Calculated properties

According to r²SCAN on r²SCAN+rVV10 geometries, a Si atom (in CH5O3Si; bonded to H, O and C, and to O of the surface) of the adsorbed product of the step O-SiH2Me* + O3 → O-SiHMe(OOOH)* (earlier: SiH3Me binds at O-H and loses H as H2) on (101) face of alpha-cristobalite SiO2 carrying 4.9 hydroxyls per square nanometre as single silanols (adsorbed at an areal density of 0.61/nm²) (remark: the product may have lower forms) has a Bader atomic charge q(Si) in the electronic ground state of 2.95 e, a final-state partial charge on Si from Bader analysis, including the charge of the core hole of 2.56 e and a gain in QTAIM electron population of the adsorbate due to the core hole (exaggerates the charge transfer) of 0.21.
At the r²SCAN on r²SCAN+rVV10 geometries level, a surface Si atom (bonded to 2 H and 2 Si; 0.1 Å above the adsorbate-free surface's top heavy atom) beside adsorbed atomic H on Si(100)-(2×1):H with H–Si–Si–H dimers (adsorbed at an areal density of 0.85/nm²) (remark: a bond of the surface opens) shows a Bader atomic charge q(Si) in the electronic ground state of 1.17 e and a final-state partial charge on Si from Bader analysis, including the charge of the core hole of 0.04 e.
At the r²SCAN level, the F_{C}–Sc_{Si} pair in 4H-silicon carbide (4H polytype, charge 0, on the C site with 4 Si at 1.89 Å and the Si site with 4 C at 1.89 to 1.90 Å, atom: Si with 1 F at 1.64 Å and 3 C at 1.83 to 1.84 Å, 1.6 Å from the defect) shows a ground-state q_Bader(Si) of 2.86 e and a Bader charge difference Δq of Si (defective minus pristine crystal) of 0.12 e.